{"compound": "VWSi4", "space_group": "#12", "method": "PBEsol", "density of states within about 0.2 eV of the Fermi energy [states/eV per atom]": 0.327}
{"compound": "CrGeTe2", "space_group": "Pnnm", "method": "LDA", "density of states within about 0.2 eV of the Fermi energy [states/eV per atom]": 0.270, "electron spin polarization in an energy window around EF [%]": 93.46, "maximum spin magnetic moment on a single atom [μB]": 3.720}
{"compound": "Li2AgSn2", "system": "slab model of the (001) surface, ~10 Å thick, indexed on the ordered crystal's axes, outermost Li replaced by Na", "method": "PBE", "remark": "doubtful", "density of states within about 0.2 eV of the Fermi energy [states/eV per atom]": 0.508}
{"compound": "TaMoAs2I2", "space_group": "#8", "system": "two-dimensional (2D) nanosheet, 1-layer", "method": "PBE+D3(BJ)", "remark": "doubtful", "density of states within about 0.2 eV of the Fermi energy [states/eV per atom]": 0.390}
{"compound": "AuCu3-type YSn3(111) slab", "space_group": "#221", "system": "10.7 Å slab", "method": "r2SCAN", "remark": "doubtful", "density of states within about 0.2 eV of the Fermi energy [states/eV per atom]": 0.468}
{"compound": "titanium", "system": "slab model of the (11-20) surface, ~9 Å thick, outermost Ti replaced by Nb", "method": "PBEsol", "density of states within about 0.2 eV of the Fermi energy [states/eV per atom]": 1.575}
{"compound": "PtNi3(110) slab", "space_group": "#12", "system": "8.8 Å slab", "method": "PBE", "density of states within about 0.2 eV of the Fermi energy [states/eV per atom]": 1.529, "electron spin polarization in an energy window around EF [%]": -72.36, "maximum spin magnetic moment on a single atom [μB]": 0.839}
{"compound": "rutile vanadium dioxide(100) slab", "space_group": "#136", "system": "6.8 Å slab", "method": "vdW-DF2", "density of states within about 0.2 eV of the Fermi energy [states/eV per atom]": 0.381, "electron spin polarization in an energy window around EF [%]": 97.11, "maximum spin magnetic moment on a single atom [μB]": 1.475}
{"compound": "Ta2CS", "space_group": "R-3m", "system": "(11-20) surface, 14.6 Å film", "method": "PBEsol", "density of states within about 0.2 eV of the Fermi energy [states/eV per atom]": 0.432}
{"compound": "ordered W0.6Mo0.4", "space_group": "#12", "method": "PBE+rVV10L", "density of states within about 0.2 eV of the Fermi energy [states/eV per atom]": 0.491}
{"compound": "zirconium carbide", "system": "slab model of the (001) surface, ~9 Å thick, outermost Zr replaced by Ta", "method": "PBEsol", "density of states within about 0.2 eV of the Fermi energy [states/eV per atom]": 0.201}
{"compound": "1T-titanium diselenide", "space_group": "#164", "system": "two-dimensional (2D) nanosheet, 3-layer stack", "method": "LDA", "density of states within about 0.2 eV of the Fermi energy [states/eV per atom]": 0.316}
{"compound": "Mg4Ni3(110) slab", "space_group": "#12", "system": "11.4 Å slab", "method": "r2SCAN", "density of states within about 0.2 eV of the Fermi energy [states/eV per atom]": 0.621}
{"compound": "Ta6C2N", "space_group": "P312", "system": "(11-20) surface, 8.1 Å film", "method": "PBE", "remark": "doubtful: the cell's symmetry or starting geometry may have kept it from a lower structure", "density of states within about 0.2 eV of the Fermi energy [states/eV per atom]": 0.725}
{"compound": "tungsten(110) slab", "system": "6.8 Å slab", "method": "WC", "density of states within about 0.2 eV of the Fermi energy [states/eV per atom]": 0.917}
{"compound": "LiFeP", "space_group": "P4/nmm", "system": "(100) surface, 9.1 Å film", "method": "WC", "remark": "doubtful", "density of states within about 0.2 eV of the Fermi energy [states/eV per atom]": 0.652}
{"compound": "Hf2VSe6", "space_group": "#12", "system": "two-dimensional (2D) nanosheet, 1-layer", "method": "LDA", "density of states within about 0.2 eV of the Fermi energy [states/eV per atom]": 0.532, "electron spin polarization in an energy window around EF [%]": 76.06, "maximum spin magnetic moment on a single atom [μB]": 1.070}
{"compound": "Li3Cd(110) slab", "space_group": "#225", "system": "11.6 Å slab", "method": "PBEsol", "density of states within about 0.2 eV of the Fermi energy [states/eV per atom]": 0.492}
{"compound": "delta-titanium hydride(110) slab", "space_group": "#225", "system": "4.6 Å slab", "method": "r2SCAN", "density of states within about 0.2 eV of the Fermi energy [states/eV per atom]": 0.526}
{"compound": "ordered InP0.5Sb0.5", "space_group": "#160", "method": "PBE", "density of states within about 0.2 eV of the Fermi energy [states/eV per atom]": 0.060}
{"compound": "B1 zirconium nitride(001) slab", "system": "9.1 Å slab", "method": "PBE", "density of states within about 0.2 eV of the Fermi energy [states/eV per atom]": 0.422}
{"compound": "WC-type niobium nitride(11-20) slab", "space_group": "#187", "system": "7.4 Å slab", "method": "PBE", "density of states within about 0.2 eV of the Fermi energy [states/eV per atom]": 0.557}
{"compound": "B2 cobalt aluminide(110) slab", "space_group": "#221", "system": "6.0 Å slab", "method": "PBEsol", "density of states within about 0.2 eV of the Fermi energy [states/eV per atom]": 0.890}
{"compound": "tellurium(001) slab", "space_group": "#221", "system": "9.6 Å slab", "method": "PBEsol", "density of states within about 0.2 eV of the Fermi energy [states/eV per atom]": 0.664}